Calculated properties

rev-vdW-DF2 gives In$_2$SeS (space group Amm2, no. 38) a volume of 28 Å³ per atom. GGA-PBE gives SrAl$_2$Si$_2$ (strontium aluminum silicide) (space group P$\bar{3}$m1, no. 164) a volume of 23 Å³ per atom.